Simulation summary

With HISS, we obtain for the (B_{Si} + V_{O}) complex in α-quartz SiO2 (P3_221) (N↑ − N↓ equivalent to 1 μB at q = 0 and 0 μB at q = -1) (remark: the pair isn't bound at some charges; one vibration describes it poorly; such values missed their lab check) a Huang Rhys factor (charge 0, from the geometry of charge -1) of 130, an effective phonon energy (charge 0, along the 0/-1 configuration coordinate) of 22 meV, a Huang Rhys factor (charge -1, from the geometry of charge 0) of 52, an effective phonon energy (charge -1, along the 0/-1 configuration coordinate) of 33 meV, an emission width at 0 K (electron capture at charge 0) of 0.52 eV and an emission width at 0 K (hole capture at charge -1) of 0.67 eV.
Calculations on Y_{C} in 4H-SiC (4H phase, Y displaced from the quasi-cubic C site on relaxation, +2 charge state with 1 unpaired spin, 1×10²⁰ defects per cm³, without phonon-electron scattering) with HSE06 (partly with r2SCAN force constants) + T-matrix and Boltzmann transport (remark: the same calculation in r2SCAN missed its lab check on dopants that give free carriers; the defect's scattering is probably a little low; leaves out scattering by the defect's spin or reorientation; from a small supercell, whose images affect the defect strongly) yield a mean phonon-defect scattering rate (2 THz) of 2.8 ns⁻¹, a mean phonon-defect scattering rate (3 THz) of 170 ns⁻¹, a mean phonon-defect scattering rate (4 THz) of 130 ns⁻¹, a mean phonon-defect scattering rate (6 THz) of 200 ns⁻¹, a mean phonon-defect scattering rate (8 THz) of 240 ns⁻¹ and a mean phonon-defect scattering rate (12 THz) of 250 ns⁻¹.
Calculations on an isolated neutral Fe–Cd atom pair (unrestricted formalism, lowest electronic state obtained) with scalar-relativistic r2SCAN yield a net number of unpaired spins (0.8 Å apart) of 0.00, a net number of unpaired spins (0.9 Å apart) of 0.00, a net number of unpaired spins (1 Å apart) of 4, a net number of unpaired spins (1.1 Å apart) of 4, a net number of unpaired spins (1.2 Å apart) of 4 and a net number of unpaired spins (1.5 Å apart) of 4.
With DFT (r2SCAN), we obtain for a Zn atom (bonded to 6 O; 3.73 Å from the defect) at interstitial H (charge -1; as a hydroxyl; nearest metals Zn at 2.3 Å, Ga at 2.3 Å, In at 2.6 Å, Ga at 2.7 Å and Ga at 3.2 Å) in amorphous InGaZnO4 (remark: not checked against measurements; a learned potential made the glass; it may ionize in a larger cell; metals trap two of the electrons, and in HSE06 such forms are almost never as stable as charge +1; includes a lasting rearrangement of the glass; without the cell's charged background, about 0.2 eV higher per unit of positive charge; with the core hole its sign may differ) an initial-state Zn 1s binding-energy shift (relative to its element's mean in the defect-free film) of -0.80 eV and an initial-state Zn 1s binding-energy shift (relative to the same atom without the defect) of -0.24 eV.
With DFT (r2SCAN), we obtain for a Ga atom (bonded to 4 O; 3.60 Å from the defect) at an O vacancy (charge +2; the missing O was bonded to 2 Ga and 1 Zn; nearest metals Ga at 2.0 Å, Zn at 2.4 Å, Ga at 2.9 Å, Ga at 3.0 Å and Ga at 3.1 Å) in a-Ga-Zn-O (cation ratio Ga:Zn = 5:1) (remark: such values missed their lab check; a learned potential made the glass; includes a lasting rearrangement of the glass) a quadrupole coupling C_Q of ⁷¹Ga of 16.3 MHz and a field-gradient asymmetry η of 0.54.
Calculations on the fourth transition state in the aqueous cleavage of the Si-N bond of SiF3-N(SiH3)2 (a cluster model of silicon nitride) by H2PO4⁻ (3 further explicit waters, etchant at 1 mol/L, associative path; at this point: H transfer) with ωB97M-V/SMD//B3LYP-D4 yield a Si-N Wiberg bond order (bond to the leaving group) of 0.51, an intrinsic atomic orbital charge on the central Si of 1.91 e and an intrinsic atomic orbital charge on the leaving N of -1.25 e.
Calculations on the gas-phase dissociative ionization e⁻ + SiMe3(NHSiMe3) → SiMe3 + NHSiMe3⁺ (rearranged) + 2 e⁻ with PBE0-D3(BJ)//ωB97X-D3(BJ) (remark: not checked against measurements) yield a thermochemical threshold energy at 0 K of 10.38 eV.
With HSE06 + Boltzmann transport with a constant relaxation time, we obtain for Heusler LiPd2Ge (Fm-3m) (crystal structure from r2SCAN) (remark: the same calculation in r2SCAN missed its lab check on Hall coefficients for a constant mean free path; the lattice has imaginary phonons at 295 K in one or more functionals) an ordinary weak-field Hall coefficient at 295 K (negative if electron-like) of 0.309 ×10⁻¹⁰ m³/C.
With optB88-vdW//rev-vdW-DF2, we obtain for the decomposition of adsorbed Mo(NH2)(HF)F3 to adsorbed Mo(NH2)F3 and HF over the Mo/N-terminated (001) surface of β-Mo2N (remark: this method puts whole depositions too far uphill) a reaction energy (each species adsorbed separately) of -0.07 eV.
With transition-state theory on rev-vdW-DF2//r2SCAN+rVV10, we obtain for the reaction Mo(cht)(CO)2* + H2 → Mo(cht)(CO)(H2)* + CO on amorphous Si3N4 with 4.3 NH2 and 4.3 NH sites per square nanometer on which Mo(cht)(CO)3 has released CO to leave adsorbed Mo(cht)(CO)2 (1.16 nm² surface unit cell, gas-phase pressure of 10 Pa) (remark: not checked against measurements; its edge-sharing tetrahedra may be unusually reactive; one patch of a glass that a learned potential made; the slab has a lower form; with estimated vibrations) a log10 of the net rate per site in s⁻¹, ignoring competing reactions (150 °C) of -20.3, a log10 of the net rate per site in s⁻¹, ignoring competing reactions (250 °C) of -15.8, a log10 of the net rate per site in s⁻¹, ignoring competing reactions (350 °C) of -12.7 and a log10 of the net rate per site in s⁻¹, ignoring competing reactions (450 °C) of -10.4.
With a collision-limit estimate on ωB97M-V//PBE0-D3(BJ), we obtain for the gas-phase reaction ZnMe(dmae) → ZnMe + dmae (dmae: 2-dimethylaminoethoxo) (remark: not checked against measurements; unsure, as CCSD(T) disagrees) a log10 of an upper bound on the high-pressure rate constant in s⁻¹ (200 °C) of -25.8, a log10 of an upper bound on the high-pressure rate constant in s⁻¹ (300 °C) of -17.9 and a log10 of an upper bound on the high-pressure rate constant in s⁻¹ (400 °C) of -12.4.
With LC-ωPBE-D3(BJ)/SMD//B3LYP-D4, we obtain for the aqueous cleavage of the Si-N bond of Si(OH)2-NH in the ring Si(OH)2NH(SiH2NH)3 (a cluster model of silicon nitride) by water (3 additional explicit water molecules, pure water, associative mechanism) (remark: this method missed its lab check) a Gibbs energy of the product complex relative to the separated reactants (25 °C) of -8.7 kJ/mol.
With HSE06-D3(BJ)//r2SCAN+rVV10 with a CCSD(T) cluster correction, we obtain for the reaction SiH2Cl2(g) → SiHCl2* + H* (dissociative adsorption) at the two atoms of one dimer (bare Si and bare Si) on otherwise Cl-covered Si(001)-2×1 (2.36 nm² cell) (remark: not checked against measurements) an adsorption energy before reaction (negative if bound) of -0.67 eV and a reaction energy (from the separated reactants to the product) of -2.32 eV.
Calculations on ZrCl4 on monoclinic HfO2(001) after fluorination to 7.6 bridging F per square nanometre (molecular adsorption, coverage 0.95 nm⁻²) with r2SCAN+rVV10 (remark: one of several forms of this termination; the surface is metastable, as it has a lower form) yield a net Bader charge on the adsorbate of 0.04 e and a vacuum level shift on adsorption of 0.56 eV.
With r2SCAN+rVV10, we obtain for a freestanding (100)-oriented ZrO2 thin film 6 cation layers thick, cut from the ferroelectric orthorhombic Pca2_1 phase (c as the polar axis, uptake of 1 HF per surface in a 26 Å² cell) (remark: not checked against measurements) a mean bond length of OH bound to 2 cations (at the surface) of 2.17 Å and a mean Bader charge of OH bound to 2 cations (at the surface) of -0.69 e.
With PW6B95-D3(BJ)//ωB97X-D3(BJ), we obtain for the gas-phase abstraction MoF5 + CH3 → MoF4 + CH3F (remark: the same calculation in ωB97M-V missed its lab check on activation energies) an activation enthalpy at 298 K (from separated reactants, triplet path) of 12.7 kJ/mol.